Computed values

At the SevenNet-0 (machine-learned potential) level, Co2FeRu5 (Cmmm) (remark: not the ground state; doubtful: it relaxed to a cell whose proportions differ from the given one's by over 8%) shows a G_Hill of 38.99 GPa, a polycrystalline Young's modulus (Hill) of 111.5 GPa, a Poisson's ratio (Voigt–Reuss–Hill average) of 0.430, a speed of sound (longitudinal, polycrystalline) of 5.344 km s⁻¹, a S-wave velocity of the polycrystalline material of 1.878 km s⁻¹ and a Debye temperature from elastic constants of 272.0 K.
According to PET-OMat-S (machine-learned potential), EuLaMn2O6 (P4/mmm) has a G_Hill of 85.21 GPa, a polycrystalline Young's modulus (Hill) of 216.9 GPa, a c11 of 266.4 GPa, a c12 of 106.1 GPa, a c13 of 105.9 GPa and a c33 of 262.6 GPa.